DFT results

formula & system & method & remark & quadrupole coupling C_Q of ¹⁷O [MHz] \\
\hline
amorphous InGaZnO4 (cooled at 270 K/ps) & O atom (bonded to 1 In, 1 Ga and 1 Zn; 3.29 Å from the defect) at interstitial H (charge +1; as a hydroxyl; nearest metals Ga at 2.6 Å, Zn at 2.7 Å, In at 2.7 Å, In at 3.0 Å and In at 3.0 Å) & LAK on r²SCAN geometries & such values missed their lab check; a learned potential made the glass; includes a lasting rearrangement of the glass & 3.17 \\